Simulation summary

formula; space group; case; method; remark; IP [eV]
(010) Ga3PAs2 surface; Cc; film thickness 5.9 Å; hybrid DFT (HSE06); -; 5.51
MgAs2; -; (001) thin film, t ≈ 8 Å, outermost As atoms replaced with Bi; HISS; -; 4.76
(11-20) Pb2SnS2Te surface; P-3m1; film thickness 8.5 Å; hybrid DFT (HSE06); -; 4.83
(11-20) ilmenite nickel titanate surface; -; film thickness 10.0 Å; DFT (PBEsol); not the ground state; 5.86